At the r2SCAN+rVV10 level, AgInCr₂Te₄ [#121] shows an E_f of -0.22 eV/atom.
At the r2SCANh level, CsLi₂As [#166] shows a theoretical minimum direct energy gap of 1.27 eV, a theoretical density of 3.36 g/cm3 and a ΔE vs. competing phases of -15 meV per atom.
According to r2SCAN, LaPd₂In [#225] has a theoretical band gap of 0.00 eV.
According to r2SCAN, CsSr₂Br₅ [#140] has an ε∞ (r2SCAN) of 3.13.
At the r2SCAN level, CaAg₂ZrF₈ [#82] shows a theoretical density of 4.92 g/cm3, a ΔE vs. competing phases of 35 meV per atom and a cohesive energy Ec of 4.84 eV/atom.
According to r2SCAN, zinc metaarsenite [#135] has an E_f of -1.38 eV/atom.
At the r2SCAN level, Re₃OsN [#164] shows a theoretical density of 20.09 g/cm3, a cohesive energy Ec of 7.18 eV/atom and a density of states at the Fermi level of 0.315 per eV per atom.
At the r2SCAN+rVV10 level, K2Ag2F9 [C2/m] shows a theoretical density of 3.92 g/cm3, a ΔE vs. competing phases of 65 meV per atom and a cohesive energy Ec of 3.00 eV/atom.